{"formula": "orthorhombic ZnMnScS4(101) surface", "sg": "Imma", "case": "terminated by a half-occupied layer of Sc, with Zn beneath", "xc": "DFT (r2SCAN)", "vacuum work function [eV]": 4.26}